Relaxed structures from a DFT study of F on Sb's site in free-standing monolayer antimonene (buckled honeycomb)

They can include metastable forms and reference structures, such as a clean host or a free molecule. Learned potentials proposed many of the starting structures, and made any amorphous part.

A slab (FSb161, charge -1, net moment 1 μB), relaxed in r2SCAN+rVV10:
162
Lattice="36.6381 0 0 -18.3191 31.7295 0 0 0 18" pbc="T T F"
Sb 24.427 14.095 7.749
Sb -10.177 17.628 7.726
Sb -6.104 17.621 7.741
Sb 10.175 17.614 7.739
Sb 14.249 17.622 7.724
Sb 18.321 17.627 7.723
Sb 22.39 17.629 7.724
Sb 4.072 21.148 7.731
Sb -12.218 21.169 7.722
Sb -8.149 21.168 7.732
Sb -4.078 21.159 7.743
Sb -0.003 21.151 7.74
Sb 8.147 21.153 7.718
Sb 12.222 21.161 7.702
Sb 16.293 21.164 7.702
Sb 20.358 21.167 7.717
Sb -14.253 24.711 7.748
Sb 2.033 24.684 7.741
Sb 6.112 24.685 7.724
Sb 10.195 24.697 7.708
Sb 14.279 24.717 7.705
Sb 18.334 24.708 7.727
Sb 8.161 28.22 7.741
Sb 12.257 28.244 7.741
Sb 16.261 0.009 7.826
Sb 20.35 0.007 7.799
Sb 24.44 0.008 7.777
Sb 28.546 0.015 7.782
Sb 0.195 0.124 7.821
Sb 32.685 0.052 7.833
Sb 18.31 3.528 7.834
Sb 22.39 3.528 7.809
Sb 26.47 3.529 7.801
Sb 30.551 3.52 7.829
Sb 16.272 7.042 7.849
Sb 20.351 7.045 7.822
Sb 24.431 7.045 7.808
Sb 28.513 7.039 7.817
Sb -2.012 10.522 7.825
Sb 10.166 10.546 7.841
Sb -6.095 10.553 7.792
Sb 14.239 10.559 7.824
Sb 18.314 10.566 7.802
Sb 22.39 10.568 7.787
Sb 26.467 10.564 7.783
Sb -8.137 14.09 7.752
Sb -4.059 14.075 7.771
Sb 0.004 14.073 7.787
Sb 4.07 14.069 7.797
Sb 8.132 14.068 7.793
Sb 12.207 14.083 7.776
Sb 16.28 14.091 7.763
Sb 20.353 14.094 7.755
Sb -2.036 17.617 7.751
Sb 2.036 17.611 7.754
Sb 6.107 17.612 7.751
Sb -10.203 24.722 7.757
Sb -6.126 24.702 7.764
Sb -2.047 24.688 7.757
Sb -16.276 28.24 7.765
Sb -8.185 28.246 7.816
Sb -4.096 28.222 7.801
Sb -0.011 28.215 7.779
Sb 4.074 28.214 7.757
Sb -12.27 28.288 7.812
Sb 16.35 28.285 7.759
Sb 12.16 0.015 7.862
Sb 3.886 0.126 7.859
Sb 8.029 0.052 7.91
Sb 10.157 3.518 7.913
Sb 14.232 3.527 7.868
Sb -4.048 7.01 7.86
Sb 8.121 7.004 7.926
Sb 12.194 7.035 7.885
Sb 2.039 10.517 7.875
Sb 6.087 10.515 7.86
Sb -1.976 3.536 7.96
Sb 6.052 3.534 8.024
Sb 0.072 6.947 7.967
Sb 4.006 6.941 7.997
Sb 2.035 2.993 8.555
Sb -8.146 18.81 9.346
Sb 12.218 18.816 9.334
Sb 16.284 18.818 9.331
Sb 20.354 18.816 9.336
Sb 24.424 18.814 9.338
Sb -10.19 22.346 9.348
Sb 6.114 22.33 9.34
Sb 10.19 22.341 9.322
Sb 18.319 22.346 9.33
Sb 22.386 22.343 9.345
Sb 14.259 22.352 9.313
Sb 8.158 25.855 9.339
Sb 12.236 25.87 9.329
Sb 16.304 25.894 9.341
Sb 18.317 1.167 9.437
Sb 22.403 1.167 9.412
Sb 26.488 1.165 9.4
Sb 30.576 1.163 9.432
Sb 20.359 4.695 9.443
Sb 24.433 4.693 9.427
Sb 28.502 4.688 9.435
Sb 18.321 8.229 9.444
Sb 22.396 8.229 9.424
Sb 26.47 8.226 9.421
Sb 30.542 8.222 9.44
Sb -4.06 11.733 9.408
Sb -0.005 11.746 9.443
Sb 8.129 11.736 9.446
Sb 12.207 11.756 9.432
Sb 16.283 11.761 9.414
Sb 20.358 11.76 9.399
Sb 24.431 11.758 9.39
Sb 28.504 11.753 9.392
Sb -6.103 15.273 9.369
Sb -2.034 15.274 9.385
Sb 2.034 15.273 9.396
Sb 6.104 15.277 9.396
Sb 10.174 15.277 9.384
Sb 14.247 15.289 9.37
Sb 18.319 15.29 9.363
Sb 22.392 15.288 9.358
Sb 26.464 15.285 9.358
Sb -4.074 18.805 9.361
Sb 0 18.802 9.364
Sb 4.073 18.803 9.361
Sb 8.147 18.81 9.352
Sb -6.117 22.335 9.362
Sb -2.038 22.327 9.362
Sb 2.038 22.327 9.353
Sb 0 25.848 9.375
Sb 4.079 25.85 9.356
Sb -12.239 25.89 9.386
Sb -8.165 25.865 9.393
Sb -4.081 25.851 9.391
Sb 20.35 25.88 9.372
Sb -6.129 29.373 9.446
Sb -2.043 29.372 9.42
Sb 2.041 29.371 9.395
Sb 6.122 29.373 9.375
Sb 10.204 29.375 9.371
Sb 14.291 29.394 9.389
Sb -14.322 29.483 9.419
Sb 18.382 29.485 9.387
Sb 34.758 1.141 9.494
Sb 10.134 1.161 9.517
Sb 14.229 1.165 9.468
Sb 12.21 4.689 9.512
Sb 16.285 4.694 9.473
Sb 32.552 4.676 9.502
Sb -2.015 8.185 9.481
Sb 6.077 8.186 9.527
Sb 10.165 8.226 9.504
Sb 14.245 8.229 9.473
Sb 4.07 11.746 9.46
Sb -10.224 29.391 9.462
Sb 5.943 1.139 9.556
Sb 8.151 4.678 9.579
Sb 2.028 8.233 9.588
Sb -0.049 4.687 9.711
Sb 4.101 4.685 9.749
F 2.015 2.104 10.298

A slab (FSb71, charge -2), relaxed in rev-vdW-DF2:
72
Lattice="24.5874 0 0 -12.2937 21.2933 0 0 0 18" pbc="T T F"
Sb -0.047 0.176 7.725
Sb 4.152 0.173 7.73
Sb -0.013 14.15 7.683
Sb 4.113 14.148 7.685
Sb 2.049 17.745 7.698
Sb 12.283 0.038 7.84
Sb 16.402 0.038 7.838
Sb 2.05 10.521 7.753
Sb -2.057 10.561 7.783
Sb 6.157 10.561 7.787
Sb -4.136 14.195 7.802
Sb 8.236 14.196 7.804
Sb -10.245 17.849 7.835
Sb -2.085 17.759 7.761
Sb 6.183 17.758 7.76
Sb 8.193 0.064 7.902
Sb 20.492 0.063 7.896
Sb 0.06 6.882 7.911
Sb 4.041 6.881 7.917
Sb 10.285 10.645 7.941
Sb 18.4 10.646 7.938
Sb -8.218 14.243 7.916
Sb 12.317 14.242 7.917
Sb -6.22 17.851 7.861
Sb 10.32 17.852 7.86
Sb 6.163 3.568 7.994
Sb 10.283 3.565 8.006
Sb 14.342 3.59 8.02
Sb 18.401 3.565 8
Sb 22.52 3.569 7.983
Sb 8.229 7.055 7.974
Sb 20.456 7.057 7.967
Sb 14.343 10.652 8.025
Sb 12.313 7.108 8.077
Sb 16.373 7.108 8.074
Sb 2.046 2.562 8.434
Sb 0.015 11.796 9.34
Sb 4.083 11.795 9.343
Sb 2.05 15.349 9.289
Sb -4.05 11.832 9.446
Sb 8.149 11.834 9.45
Sb -2.021 15.363 9.355
Sb 6.12 15.363 9.356
Sb 0.011 18.894 9.371
Sb 4.089 18.894 9.369
Sb -8.254 19.156 9.438
Sb 12.353 19.16 9.436
Sb 14.344 1.13 9.515
Sb 6.108 1.161 9.534
Sb 22.579 1.163 9.524
Sb -1.972 8.206 9.474
Sb 2.048 8.219 9.489
Sb 6.071 8.207 9.481
Sb -6.128 15.435 9.481
Sb 10.229 15.438 9.482
Sb 14.343 15.51 9.521
Sb -4.092 18.941 9.455
Sb 8.19 18.942 9.452
Sb 10.287 1.152 9.566
Sb 18.401 1.152 9.56
Sb 8.208 4.713 9.639
Sb 20.478 4.713 9.63
Sb 10.217 8.317 9.63
Sb 18.469 8.317 9.626
Sb 12.28 11.903 9.593
Sb 16.406 11.903 9.592
Sb 0.006 4.585 9.659
Sb 4.089 4.586 9.667
Sb 12.295 4.721 9.686
Sb 16.391 4.721 9.684
Sb 14.343 8.322 9.71
F 2.038 1.923 10.317

A slab (FSb161, charge -2), relaxed in r2SCAN+rVV10:
162
Lattice="36.6381 0 0 -18.3191 31.7295 0 0 0 18" pbc="T T F"
Sb -0.01 0.168 7.723
Sb 4.087 0.166 7.723
Sb 12.208 0.02 7.821
Sb 16.286 0.005 7.778
Sb 20.354 0.001 7.767
Sb 24.421 0.007 7.769
Sb 28.5 0.023 7.805
Sb 32.573 0.062 7.843
Sb 14.247 3.537 7.843
Sb 18.317 3.534 7.792
Sb 22.392 3.535 7.792
Sb 26.463 3.54 7.843
Sb 16.275 7.056 7.833
Sb 20.356 7.062 7.809
Sb 24.438 7.059 7.846
Sb 14.244 10.575 7.839
Sb 18.32 10.59 7.818
Sb 22.396 10.592 7.832
Sb 4.062 14.035 7.848
Sb 8.132 14.053 7.842
Sb 12.212 14.096 7.825
Sb 16.287 14.118 7.816
Sb 20.359 14.126 7.828
Sb 6.101 17.591 7.833
Sb 10.175 17.613 7.818
Sb 14.256 17.648 7.81
Sb 18.328 17.663 7.826
Sb -0.004 21.125 7.849
Sb 4.067 21.125 7.828
Sb 8.14 21.137 7.808
Sb 12.221 21.167 7.798
Sb 16.302 21.201 7.819
Sb 20.359 21.206 7.848
Sb -10.205 24.726 7.84
Sb -6.118 24.68 7.827
Sb -2.04 24.66 7.822
Sb 2.033 24.657 7.81
Sb 6.106 24.663 7.791
Sb 10.188 24.684 7.779
Sb 14.28 24.731 7.798
Sb 18.335 24.759 7.84
Sb -8.175 28.23 7.811
Sb -4.084 28.201 7.79
Sb -0.004 28.191 7.783
Sb 4.072 28.193 7.773
Sb 8.152 28.205 7.765
Sb 12.247 28.234 7.781
Sb -16.282 28.317 7.802
Sb -12.286 28.325 7.846
Sb 16.361 28.328 7.827
Sb 8.137 0.06 7.858
Sb -2.038 3.548 7.943
Sb 6.109 3.547 7.944
Sb 10.197 3.528 7.904
Sb 30.512 3.532 7.903
Sb 4.001 6.848 7.949
Sb 8.137 6.997 7.924
Sb 12.201 7.043 7.892
Sb 28.51 7.048 7.915
Sb 32.57 7.001 7.943
Sb -2.026 10.484 7.899
Sb 2.032 10.456 7.893
Sb 6.092 10.481 7.869
Sb 10.173 10.545 7.865
Sb 30.534 10.55 7.913
Sb 26.469 10.579 7.88
Sb -0.001 14.036 7.87
Sb -8.14 14.098 7.891
Sb -4.066 14.055 7.9
Sb 24.43 14.12 7.857
Sb -10.18 17.648 7.874
Sb -6.106 17.612 7.889
Sb -2.038 17.591 7.878
Sb 2.031 17.586 7.852
Sb 22.391 17.663 7.851
Sb -4.074 21.135 7.864
Sb -12.224 21.199 7.862
Sb -8.149 21.164 7.862
Sb -14.258 24.758 7.856
Sb 0.068 6.848 7.956
Sb 2.036 2.505 8.419
Sb 14.269 1.163 9.427
Sb 18.325 1.17 9.393
Sb 22.385 1.169 9.39
Sb 26.441 1.16 9.418
Sb 16.303 4.697 9.441
Sb 20.355 4.698 9.411
Sb 24.406 4.693 9.444
Sb 18.323 8.235 9.432
Sb 22.384 8.233 9.44
Sb 16.286 11.768 9.437
Sb 20.352 11.769 9.438
Sb 10.171 15.262 9.441
Sb 14.249 15.296 9.428
Sb 18.316 15.304 9.435
Sb 8.14 18.79 9.434
Sb 12.212 18.816 9.42
Sb 16.283 18.842 9.43
Sb 2.04 22.317 9.446
Sb 6.109 22.321 9.425
Sb 10.179 22.339 9.407
Sb 14.248 22.374 9.414
Sb -8.146 25.885 9.437
Sb -4.071 25.862 9.426
Sb 0.002 25.852 9.42
Sb 4.075 25.851 9.406
Sb 8.146 25.859 9.39
Sb 12.216 25.881 9.395
Sb 16.287 25.94 9.432
Sb -10.193 29.423 9.443
Sb -6.112 29.383 9.413
Sb -2.037 29.381 9.393
Sb 2.037 29.379 9.386
Sb 6.111 29.379 9.378
Sb 10.184 29.379 9.389
Sb 14.262 29.42 9.422
Sb -14.316 29.604 9.412
Sb 18.384 29.601 9.407
Sb 6.062 1.16 9.472
Sb 10.212 1.163 9.494
Sb 30.497 1.159 9.482
Sb 34.644 1.158 9.466
Sb 12.24 4.691 9.508
Sb 28.47 4.685 9.514
Sb -1.97 8.111 9.524
Sb 6.044 8.116 9.506
Sb 10.168 8.218 9.517
Sb 14.256 8.234 9.472
Sb 26.451 8.228 9.498
Sb 30.542 8.212 9.548
Sb -4.045 11.699 9.518
Sb 0.01 11.684 9.494
Sb 4.067 11.686 9.476
Sb 8.12 11.704 9.47
Sb 28.496 11.749 9.513
Sb 12.212 11.755 9.458
Sb 24.417 11.765 9.471
Sb -2.02 15.237 9.496
Sb 2.04 15.231 9.469
Sb 6.098 15.238 9.452
Sb -6.098 15.26 9.511
Sb 22.384 15.303 9.459
Sb 26.455 15.293 9.49
Sb -8.142 18.817 9.491
Sb -4.063 18.791 9.495
Sb 0.008 18.777 9.476
Sb 4.073 18.777 9.453
Sb 20.349 18.846 9.457
Sb 24.418 18.843 9.477
Sb -6.106 22.342 9.467
Sb -2.031 22.324 9.462
Sb -10.182 22.376 9.466
Sb 18.319 22.398 9.451
Sb 22.381 22.4 9.471
Sb -12.221 25.943 9.459
Sb 20.352 25.982 9.453
Sb 0 4.545 9.634
Sb 4.071 4.549 9.632
Sb 8.164 4.665 9.561
Sb 32.546 4.66 9.565
Sb 2.037 8.132 9.562
F 2.041 1.904 10.277
